DFT results

Formula	Symmetry	Theory	Calculated band gap [eV]	experiment
hexagonal V3P2Se3	P-62m	LDA	0.00	-
trigonal ordered Mg0.5Zn0.5O	P3m1	LDA	1.94	Mg0.5Zn0.5O (alloy): band gap = 4.5 eV (film)